Calculated properties

Q: What does HSE06 give for Li3HfTa2Ir3Ga2Si (Imm2)?
A: The computed E_g^dir is 2.23 eV and the ρ is 12.61 g cm⁻³.